DFT results

Calculations on an In atom (bonded to 6 O at 2.08 to 2.34 Å) in amorphous InGaZnO4 (cooled at 3 K/ps) (defect-free, quenched sample 7) with r²SCAN with semicore states (remark: such values missed their lab check, which had only other elements; a learned potential made the glass) yield a quadrupole coupling C_Q of ¹¹⁵In of -235 MHz.